{"formula": "clean ruthenium (0001) surface", "case": "reaction [C2H3O2]* + MoO2Cl2 → Cl* + [C2H3O2]MoO2Cl* at a full inhibitor layer of acetic acid (bound by AcOH → C2H3O2* + ½ H2; 7.6 per nm²), 1.57 nm² surface unit cell", "xc": "r2SCAN+rVV10", "remark": "an unconfirmed saddle", "Bader charge of the reacting Ru atom at the transition state [e]": 0.25, "Bader charge of the reacting O atom at the transition state [e]": -1.19, "Bader charge of the reacting Mo atom at the transition state [e]": 2.44, "Bader charge of the reacting Cl atom at the transition state [e]": -0.54}